Calculated properties

At the binary-encounter-Bethe (BEB) theory on Hartree-Fock orbitals with an ωB97M-V threshold level, gaseous P4 (name: tetraphosphorus) (remark: this method missed its lab check) shows a total electron-impact ionization cross section at the peak of 14.5 Å².

At the RPBE level, tetragonal intermetallic TiAl [No. 123] (CuAu-type (L1_0), uniaxial-stress compression along [001]) shows a true stress in compression at 0.8% strain of 0.91 GPa, a true stress in compression at 2% strain of 2.20 GPa, a true stress in compression at 4% strain of 3.91 GPa, a true stress in compression at 6% strain of 5.42 GPa, a true stress in compression at 8% strain of 6.89 GPa and a true stress in compression at 10% strain of 8.29 GPa.

According to r2SCAN+rVV10, monoclinic (P21/c) HfO2 with La on 6.25% of the cation sites and compensating vacancies on 1.56% of the O sites (clamped to the polar phase's (111) plane at +3% biaxial strain, in its own lowest orientation, one quasi-random Hf30La2O63 cell) has an effective number of nearest neighbors of La of 6.1, an average first-shell bond length of La of 2.371 angstrom, an effective number of nearest neighbors of Hf of 6.6, an average first-shell bond length of Hf of 2.128 angstrom, an effective number of nearest neighbors of O of 3.3 and an average first-shell bond length of O of 2.132 angstrom.

According to r²SCAN, an O atom (bonded to 3 In and 1 Zn; 2.79 Å from the defect) at interstitial H (charge +1; as a hydroxyl; nearest metals Zn at 2.3 Å, Zn at 2.4 Å, Zn at 2.6 Å, In at 2.8 Å and Zn at 3.0 Å) in amorphous mixed oxide of indium, gallium and zinc in the atomic proportions 5:1:3 (remark: not checked against measurements; a learned potential made the glass; without the cell's charged background, about 0.2 eV higher per unit of positive charge; with the core hole its sign may differ) has a ΔE_B(O 1s, initial state) with respect to the pristine-film O average of 0.21 eV and an initial-state contribution to the O 1s binding energy shift, referenced to the same atom with no defect present of 0.19 eV.

At the r2SCAN-D4/SMD//B3LYP-D4 with 12 explicit outer waters level, the aqueous equilibrium [Pb(HO2)(H2O2)(OH)(H2O)] + HO2⁻ ⇌ [Pb(HO2)3]⁻ + 2 H2O (ligand, in any protonation state: peroxide) (remark: the same calculation in ωB97M-V/SMD missed its lab check; the method's mean absolute error on like measurements is 2.9 log units) shows a lg K for complex formation at 25 °C of 1.6.

According to PBEsol ΔSCF on HSE06 geometries, an N atom (bonded to 3 Si at 1.70 to 1.76 Å; 2.9 Å from the defect's centre; 6.2 Å into the amorphous Si3N4 from the other interface) at an N vacancy (charge 0; spin moment 1 μB; 6.2 Å into the amorphous Si3N4 from the interface) in a stack of SiO₂/Si₃N₄ (remark: atoms' shifts narrowly missed their lab check; one small model of the interface; the mean of any spin-split line) has a N 1s binding energy shift relative to the average inside the defect-free amorphous Si₃N₄ of -0.10 eV.

According to LAK on r2SCAN geometries, an O atom (bonded to 2 Ga and 1 Zn; 3.98 Å from the defect) at interstitial H (charge -1; as a hydroxyl; nearest metals Zn at 2.3 Å, Ga at 2.3 Å, In at 2.5 Å, Ga at 2.8 Å and Ga at 3.0 Å) in amorphous mixed oxide of indium, gallium and zinc in the atomic proportions 1:4:1 (remark: such values missed their lab check; a learned potential made the glass; metals trap two of the electrons, and in HSE06 such forms are almost never as stable as charge +1) has a ¹⁷O quadrupolar coupling constant C_Q of 3.81 MHz.

According to PBEsol on rescaled r2SCAN geometries, a free-standing (111) slab, 0.71 nm thick, of cubic Au [No. 225] (3-atomic-layer slab, ordered H adsorption on the top side at a coverage of 6.8 × 10¹⁴ atoms/cm²) has an electronic density of states D(E_F) per atom of the conducting material of 0.349 states/(eV atom).

According to HSE06 ΔSCF, an O atom (bonded to 2 Al at 1.78 to 1.92 Å and 2 Zn at 2.02 to 2.15 Å; 2.7 Å from the defect's centre; 0.2 Å into the amorphous Al2O3 from the interface) at an O vacancy with added F (charge +1; 2.1 Å into the amorphous Al2O3 from the interface) in a stack of amorphous InGaZn₄O₇ capped with amorphous Al₂O₃ (remark: atoms' shifts narrowly missed their lab check; one small model of the interface) has an O 1s binding energy shift relative to the average inside the defect-free amorphous Al₂O₃ of 0.30 eV.

According to HSE06//r2SCAN+rVV10, initially clean Si(100)-p(2×2) with buckled dimers after adsorption of 13.5 S atoms per nm² (simulation cell with a 1.18 nm² cross-section parallel to the surface) (remark: a rebuilt layer, which a real surface needn't reach; r2SCAN+rVV10 missed its lab check on level shifts) has a vacuum-referenced VBM of the slab's upper half of -6.05 eV and a CBM of the slab's upper half vs. vacuum of -4.29 eV.

At the r²SCAN level, the V_N–Cl complex in cubic hafnium nitride HfN [No. 225] (6 Hf and 12 N around the chlorine atom) shows a QTAIM atomic charge q(Cl) of -1.05 e and a chlorine atomic volume V from Bader partitioning of 16.2 Å³.

At the RPBE//r2SCAN+rVV10 level, the reaction OH* + N2H4 → NHNH2* + H2O (surface group's replacement) on hydroxylated α-Al₂O₃(0001), with 15.3 bridging OH per nm² (calculated in a cell of 1.37 square nanometers) (remark: not checked against measurements; the product isn't quite the equation's) shows an E(separated products) − E(separated reactants) of 2.13 eV, an energy change on going from infinitely separated reactants to surface-bound products, before any desorb of 1.87 eV and a desorption energy of the gas-phase product of 0.25 eV.

At the r2SCAN+rVV10 level, a neutral Ga atom on Si's site in H-covered 4H-SiC(11-20) (1.07 nm² cell) (remark: its k-points omit Γ, so the gap may be too wide) shows a highest occupied level of the slab (with Ga in the fifth atomic layer, relative to vacuum) of -5.36 eV, a lowest unoccupied level of the slab (with Ga in the fifth atomic layer, relative to vacuum) of -5.22 eV, a highest occupied level of the slab (with Ga in the top atomic layer, without that site's H, relative to vacuum) of -5.32 eV and a lowest unoccupied level of the slab (with Ga in the top atomic layer, without that site's H, relative to vacuum) of -2.45 eV.

At the PBE0-D3(BJ)//ωB97X-D3(BJ) level, gaseous YCl2(NMe2) (name: dichloro(dimethylamido)yttrium) (remark: not checked against measurements) shows an ionization energy without geometry relaxation of 8.42 eV, an adiabatic IE of 7.78 eV, an EA_vert of 0.91 eV, an EA_adiab of 1.04 eV and a negative-ion vertical detachment energy of 1.23 eV.

According to LAK on r2SCAN geometries, an O atom (bonded to 3 In; 3.10 Å from the defect) at an O vacancy (charge 0; the missing O was bonded to 3 In and 1 Zn; nearest metals In at 1.6 Å, In at 2.1 Å, In at 2.4 Å, Zn at 2.7 Å and In at 3.7 Å) in In-Zn-O in the amorphous phase (In:Zn at. ratio 2:1) (remark: such values missed their lab check; a learned potential made the glass; it may ionize in a larger cell) has a ¹⁷O quadrupolar coupling constant C_Q of 3.49 MHz.

At the level of a collision-limit estimate on CCSD(T)//PBE0-D3(BJ), the gas-phase reaction Ti(iPr)(OMe)3 → Ti(OMe)3 + iPr (remark: not checked against measurements) shows a log10 k_∞ (s⁻¹), upper bound, 200 °C of -4.1, a log10 k_∞ (s⁻¹), upper bound, 300 °C of 0.1 and a log10 k_∞ (s⁻¹), upper bound, 400 °C of 3.1.

According to HISS, V_Si decorated with H near the a-SiO₂/a-InGaZnO₄ interface (1.8 Å from interface 1 on the amorphous SiO₂ side) (remark: one site in one model; the passivant doesn't stay bonded at the defect; the defect moves or rebonds away from this site; includes a wider rearrangement of the stack; an unsure charge correction; the same calculation in HSE06 missed its lab check) has a (-1/-3) charge transition level above the a-InGaZnO₄ VBM of 2.58 eV.

At the PBEsol ΔSCF on r2SCAN+rVV10 geometries level, a surface Cu atom (bonded to 9 Cu, and to N of the adsorbate; 0.2 Å above the adsorbate-free surface's top heavy atom) beside intact adsorbed As(NMe2)3 on bare Cu(111) (coverage 1.14 per nm²) (remark: its lab check passed, but had no case like this) shows a Cu 2p3/2 binding energy (referenced to the Fermi level, calibrated to one measured line) of 932.49 eV and a Cu 2p3/2 CLS relative to the substrate component of -0.32 eV.

According to harmonic transition-state theory on RPBE//rev-vdW-DF2, the reaction Ru(cymene)(chd)* → Ru(cymene)* + chd* on Ru(10-15) precovered with 5.9 CO per nm² (1.69 nm² cell, chd: 1,3-cyclohexadiene, cymene: p-cymene) (remark: any barrier to entering the layer is left out; may be too fast, as any rise to the separated fragments isn't counted) has a log₁₀ of the reaction probability per gas-surface collision at 300 °C, without blocking by the layer of -21.8.

According to LC-ωPBE-D3(BJ)/SMD//B3LYP-D4, the Si(OH)₂F-GeH₃ + HO₂⁻ reaction in aqueous solution (Si–Ge bond oxidation, SiGe cluster model) (microsolvated by 3 additional H2O, c(etchant) = 1 mol/L, oxidation in multiple steps) (remark: this method missed its lab check; the vibrations don't confirm a saddle; ωB97M-V's barriers for Ge and SiGe are far above those from measured etch rates) has a ΔG‡ at 25 °C (maximum rise in G from the reactants or any prior minimum) of 49.8 kJ mol⁻¹ and a lg(k/s⁻¹) per bond from Eyring theory at 25 °C and c(etchant) = 1 mol/L of 4.1.

At the ωB97M-V//ωB97X-D3(BJ) level, the reactant complex of the gas-phase abstraction Ru(C2H5)Cp(CO)2 + F → Ru(CH3CH)Cp(CO)2 + HF (2S+1 = 2) (remark: not checked against measurements) shows an enthalpy relative to the separated reactants at 298 K of -158.8 kJ mol⁻¹.

At the r2SCAN + T-matrix level, Zn on Mg's site in MgO [Fm-3m] (neutral) (remark: not checked against measurements) shows a f_res,min from the phonon scattering phase shifts, sharp or broad resonance of 5.1 THz.

At the G0W0@ωB97X-D3(BJ)//ωB97X-D3(BJ) level, gaseous Sc(vinyl)Cl2 (name: dichloro(vinyl)scandium) (remark: not checked against measurements) shows a vertical ionization energy from occupied level 13 (counted from the HOMO, degenerate levels as one) of 39.7 eV.

At the PBEsol on HSE06 geometries level, a Sn atom occupying a La lattice site in A-La₂O₃ (charge -2, spin 1/2, about C1 symmetry, nucleus: La with 7 O at 2.34 to 3.04 Å, 3.67 Å from the atom with the most spin) (remark: this charge is never the stable one; the isotropic part lacks core polarization) shows an isotropic HFCC for lanthanum-139 of 25.0 MHz and a b(¹³⁹La) (A∥ = a_iso + 2b) of 5.24 MHz.

According to DD-RSH-CAM, a Ca atom occupying an Al lattice site in tetragonal ordered In₀.₅Al₀.₅P [No. 115] (remark: this method missed its lab check on levels) has a 300 K emission peak width (FWHM) for capture of a CBM electron by the 0 charge state of 0.28 eV.

At the TASK on r2SCAN geometries level, the F-43m CdTe host with bromine incorporated at 3.12% of the tellurium lattice positions (4.5×10²⁰ cm⁻³) (neutral dopants in a periodic supercell, lattice constants fixed at the undoped r2SCAN+rVV10 values, without SOC) (remark: the same calculation in HSE06 missed its lab check; the Fermi level is uncertain; the sampled k-points may miss some valleys) shows a Fermi level relative to the valence band maximum of 2.776 eV and an optical band gap widening of 0.904 eV.

According to ωB97M-V//ωB97X-D3(BJ), the gas-phase dissociation P(NH2)(NHtBu)2 → P(NHtBu)2 + NH2 (remark: not checked against measurements) has a BDE at 0 K of 3.47 eV.

According to r²SCAN, BP:C (F-43m, [C] = 1.3×10²¹ cm⁻³, 3.12% of the P sublattice) (periodically doped with neutral impurities, r2SCAN cell parameters from before doping) (remark: not checked against measurements) has a SOC-induced change in E_VBM − E_F (undoped host, rigid-band approximation, same hole concentration) of 0.014 eV.

According to optB88-vdW//rev-vdW-DF2, the reaction Ta(CH3O)5(NH)* → Ta(CH3OH)(CH3O)4N* on N-terminated ε-TaN(10-11) (remark: the same calculation in rev-vdW-DF2 missed its lab check) has an activation energy from the adsorbed reactant of 1.19 eV.

At the r²SCAN level, an In atom (bonded to 4 O and 1 H; to 5 O without the defect; 1.87 Å from the defect) at interstitial H (charge -1; as H on metal; nearest metals Zn at 1.7 Å, In at 1.9 Å, Zn at 2.2 Å, Zn at 3.3 Å and In at 3.5 Å) in amorphous mixed oxide of indium, gallium and zinc in the atomic proportions 5:1:6 (remark: such values missed their lab check, which had only other elements; a learned potential made the glass; usually not the lowest form at this charge) shows a QCC C_Q for In-115 of 339 MHz and an asymmetry parameter of the nuclear quadrupole interaction of 0.16.

According to DFT-LDA, anatase TiO₂ co-doped with 1 Be and 2 Sb on Ti sites per 16 formula units (most stable arrangement identified, P1 cell fully relaxed at 0 GPa, ideal anatase axis convention with a ≤ b) (remark: not checked against measurements; the cell is polar, so this may be a frozen ferroelectric's response; includes local shifts around the defects) has an ionic polarization calculated from formal charges of 7.7 μC cm⁻².

At the PBE0-D3(BJ)//ωB97X-D3(BJ) level, the gas-phase reaction Ti(NH₂)Br₃ + NH₃ → Ti(NH₂)₂Br₂ + HBr (remark: the same calculation in ωB97M-V missed its lab check on activation energies; the saddle lies below the separated products) shows an activation enthalpy at 298 K relative to the separated reactants on the singlet surface of 41.5 kJ mol⁻¹.